At the SevenNet-l3i5 (machine-learned potential) level, K on the Sr site in Hf1 O6 Sr2 Ti1 (I4/m, tetragonal) (1/6 substitution) shows a substitution energy E_sub of 4.01 eV. At the GGA-PBEsol level, As2 Ni6 P1 (P-6, hexagonal) shows a density of 8.376 g cm⁻³, an average nearest-neighbor distance of 2.269 Å, an a-axis lattice constant of 5.952 Å, a c of 3.445 Å, an average nearest-neighbor distance around P (CN = 9) of 2.303 Å and an average nearest-neighbor distance around As (CN = 9) of 2.437 Å.